Computed values

crystal & space group & system & functional & remark & result \\
\hline
C2/m SrBi2O4(100) on F-43m InP(110) & - & - & r²SCAN+rVV10 & - & interface separation energy 0.643 J m-2; shortest nearest-neighbor distance across the interface 2.24 angstrom; interface dipole potential -1.95 eV \\
hexagonal C (0001) contact on rhombohedral KNdS$_{2}$ (10-14) & - & - & r²SCAN+rVV10 with HSE06 band edges & this method failed a lab check: a barrier's change between two metals on one substrate; 4f levels left out & n-type barrier height 2.29 eV; p-type barrier height 0.785 eV \\
rhombohedral KLuS$_{2}$ (0001)/rhombohedral Al$_{2}$O$_{3}$ (0001) junction & - & - & r²SCAN+rVV10 with HSE06 band edges & - & valence band discontinuity ΔE$_{v}$ (positive if higher in the film) 2.35 eV; conduction band discontinuity ΔE$_{c}$ (positive if higher in the film) -2.57 eV \\
orthorhombic IrGe (001)/tetragonal ZrO$_{2}$ (001) junction & - & - & r²SCAN+rVV10 & - & shortest nearest-neighbor distance across the interface 1.88 angstrom; interface dipole potential 0.129 eV \\
cubic ZnSe (110)/rhombohedral Bi$_{2}$Se$_{3}$ (0001) junction, lattice match 2 & - & - & r²SCAN+rVV10 with HSE06 band edges & - & valence band discontinuity ΔE$_{v}$ (positive if higher in the film) -0.307 eV; conduction band discontinuity ΔE$_{c}$ (positive if higher in the film) 1.81 eV \\
I-42d CuBSe2(110) on P-3m1 Ge2Sb2Te5(0001) & - & - & r²SCAN+rVV10 & - & interface separation energy 0.256 J m-2; shortest nearest-neighbor distance across the interface 3.49 angstrom; interface dipole potential -0.0572 eV \\
hexagonal Ru (10-11)/rhombohedral Pd$_{20}$Te$_{7}$ (11-20) junction & - & - & r²SCAN+rVV10 & - & interface separation energy 3.43 J m-2; shortest nearest-neighbor distance across the interface 2.53 angstrom; contact potential difference 0.171 eV \\
P21/m HfS3(001) on F-43m ScAuSn(110) & - & - & r²SCAN+rVV10 & - & interface separation energy 1.16 J m-2; shortest nearest-neighbor distance across the interface 2.38 angstrom; interface dipole potential 0.600 eV \\
trigonal ZrS$_{2}$ (0001)/cubic Si (111) junction & - & - & r²SCAN+rVV10 with HSE06 band edges & - & valence band discontinuity ΔE$_{v}$ (positive if higher in the film) -0.687 eV; conduction band discontinuity ΔE$_{c}$ (positive if higher in the film) -0.132 eV \\
R-3m KBiS2(10-14) on Amm2 BaTiO3(010) & - & - & r²SCAN+rVV10 & - & interface separation energy 0.563 J m-2; shortest nearest-neighbor distance across the interface 2.29 angstrom; interface dipole potential -0.164 eV \\
2D heterostructure SrFI/CdPSe$_{3}$ & - & - & r²SCAN+rVV10 with HSE06 band edges & - & conduction band discontinuity ΔE$_{c}$ (positive if higher in the top layer) 2.08 eV \\
Al$_{5}$CuZr$_{2}$ & Pbam & partner: Mg(0001) & PBEsol & - & interfacial work of adhesion W$_{a}$ to (0001)-oriented magnesium, computed with the PBEsol functional 1.96 J m-2 \\